At the HSE06 level, CdMgSe₂ in R3m, #160 (-3.6% strain applied along the [0001] axis) shows an a-axis lattice constant of 4.324 Å, a lattice parameter c of 20.15 Å, a ρ_calc of 4.498 g/cc, an average nearest-neighbour interatomic distance of 2.578 Å, a smallest first-neighbour distance of cadmium of 2.638 Å and a longest Cd–X distance (X = first-shell neighbor) of 2.638 Å. At the MACE-MPA-0 (machine-learned potential) level, ScBaSiF in P4/nmm, #129 (biaxially strained by +1.5% in the (100) plane) shows a strain energy of 2.527 meV atom⁻¹ and a mean in-plane stress (negative in compression) of 1.038 GPa. According to rSCAN, TiHfMg₂N₄ in P2/m, #10 has a theoretical E_gap of 0.95 eV. At the PET-MAD-S 1.6 (machine-learned potential) level, CdZnSrBa₃ in Amm2, #38 shows a Hill-averaged shear modulus GH of 9.55 GPa, a Hill-averaged Young's modulus of 23.67 GPa, a maximum zone-centre vibrational frequency of the computational cell of 107.3 cm⁻¹, a mixing energy relative to Ba₄ZnCd and Sr₄ZnCd in the Cmmm structure of 2.346 meV atom⁻¹, a Poisson's ratio (Hill) of 0.240 and a longitudinal sound velocity vl (polycrystalline) of 2.543 km s⁻¹. At the PBEsol level, BaB₂HfO₆ in R3̄, #148 (-1% strain applied along the [112̄0] axis) shows a lowest optical phonon frequency at Γ (imaginary shown as negative) of 72.66 cm⁻¹. At the optB88-vdW level, ZnAg₂ in I4/mmm, #139 (biaxially strained by +1.2% in the (100) plane) shows a density of electronic states g(E) within roughly 0.2 eV on either side of the Fermi level of 0.285 states/eV per atom, a mean magnitude of the group velocity on the Fermi surface of 11.63 10⁵ m/s, a strain energy of 1.171 meV atom⁻¹ and a mean in-plane stress (negative in compression) of 0.655 GPa. At the PBEsol level, Mg6Cu2AuBi3 in Immm shows an average volume per atom of 21.7 A^3/atom. At the r2SCAN level, GaCrIr₂O₈ in Immm, #71 shows an average volume per atom of 10.2 A^3/atom. At the r2SCAN+D3(BJ) level, AlGa₃PAs₃ in Pmm2, #25 (-0.75% strain applied along the [010] axis) shows an average ε∞ of 10.09 and a static refractive index n(0) averaged over directions of 3.176. At the PBEsol+DMFT level, Pt₄Mo in I4/m, #87 shows a largest long-lived d-shell local moment in the paramagnetic state of 0.118 μB, a largest instantaneous d-shell magnetic moment of 1.802 μB and a quasiparticle mass enhancement of 1.040. According to PBEsol+DMFT, CuO in P4₂/mmc, #131 (-2.4% strain applied along the [001] axis) has a largest long-lived d-shell local moment in the paramagnetic state of 0.825 μB and a largest instantaneous d-shell magnetic moment of 0.935 μB. According to PBEsol, Hf2P2Se in P-3m1 (remark: doubtful: the gap is so narrow that the bands may be inverted) has an electron effective mass of 0.31 m_e.